An O atom (bonded to 1 In, 1 Ga and 2 Zn at 1.87 to 2.30 Å) in low-density amorphous InGaZnO₄ (5.53 g/cm³) (defect-free, quenched sample 4) was studied in r2SCAN meta-GGA (remark: such values missed their lab check; a learned potential made the glass), where its ¹⁷O quadrupolar coupling constant C_Q equals -1.90 MHz and its electric-field-gradient (EFG) asymmetry η equals 0.46.
HfCl₄ adsorbate on a bare diamond(100) slab, symmetric (2×1) dimer reconstruction (coverage 0.99 per nm², intact) was studied in HSE06-D3//r²SCAN+rVV10 (remark: the same calculation in r2SCAN+rVV10 missed its lab check), where its adsorption energy (negative if bound) equals -1.81 eV.
NF₃ on an amorphous SiO₂ film surface with [OH] = 4.1 nm⁻² (coverage 0.69 per nm², intact) was studied in ωB97M-V//r²SCAN+rVV10 (remark: the same calculation in r2SCAN+rVV10 missed its lab check; one small patch, and a learned potential made the glass; the surface is metastable, as it has a lower form; at best metastable, as a reacted form is lower in r2SCAN+rVV10), where its adsorption energy (negative if bound) equals -0.36 eV.
A C atom (bonded to O and Co, and to O of the surface) of intact adsorbed CoCp(CO)2 on Ir(111)-(2×2) with 0.25 ML of O in fcc sites (coverage 0.98 per nm²) was studied in r²SCAN on r²SCAN+rVV10 geometries (remark: partly dissociated, with a bond stretched by over 18%; at best metastable, as a reacted form is lower; a bond of the surface opens), where its Bader effective charge of carbon in the ground state equals 1.55 e, its Bader charge of C with the core hole (hole charge included) equals 0.55 e and its Bader electrons gained by the adsorbate upon core-hole creation (overestimates the charge transfer) equals 1.31.
Within r²SCAN+rVV10, Zr-substituted Ruddlesden-Popper Sr₃Ti₂O₇ (1 Zr on Ti sites per 2 f.u.) (stress-free, space group C2) (remark: not checked against measurements) is found to have an effective coordination number (ECoN) of Zr of 6, a largest zirconium shift from the ideal position of 0.03 Å, an average length of the bonds to titanium of 1.958 Å, a shortest nearest-neighbour bond length at Ti sites of 1.929 Å, an effective coordination number (ECoN) of Ti of 6 and a largest titanium shift from the ideal position of 0.07 Å.
Within rev-vdW-DF2, P substituting for one Mo atom at a depth of 4.1 Å in Si-terminated Mo₃Si(110) is found to have a vertical position of P above the clean surface's outermost atoms of -4.07 Å, an off-site relaxation distance of phosphorus of 0.58 Å, a shortest d(P–Mo) of 2.35 Å, a shortest d(P–Si) of 2.42 Å, a QTAIM charge of P of -0.79 e and a maximum host-atom displacement of 0.23 Å.
H_i point defect near the interface of a-HfO₂ on a-In₃GaZn₂O₈ (3.0 Å into the amorphous In3GaZn2O8 from interface 1, bonded to 1 O at charge +1, bonded to 2 O at charge -1) was studied in HSE06 hybrid DFT (remark: one site in one model), where its net spin polarization N↑ − N↓ in charge state 0 equals 1 Bohr magnetons, its intrinsic atomic orbital (IAO) partial charge of H in charge state 0 equals 0.05 e and its Hirshfeld spin moment of the H atom carrying the most spin, charge state 0 equals 0.60 Bohr magnetons.
Within ωB97M-V/SMD//B3LYP-D4, the first intermediate in the aqueous cleavage of the Si-O bond of Si(OH)3-OH by water (helped by H3PO4) (3 further explicit waters, etchant at 1 mol/L, associative path; at this point: adduct) is found to have a Si–O(leaving group) Wiberg bond index of 0.44, an IAO charge on the central Si atom of 1.90 e and a leaving O atom charge (IAO) of -0.71 e.